KZnVO4 (Cc) was studied in r2SCAN, where its volume per atom equals 16.1 Å3/atom.
GeSi2O6 (C2) was studied in HSE06, where its calculated lowest direct bandgap equals 6.55 eV.
InPaF8 (P-4) was studied in r2SCAN+rVV10, where its total magnetic moment per atom equals 0.00 μB per atom.
TiFeH4 (P4/mmm) was studied in PBEsol, where its E_form equals -0.31 eV per atom.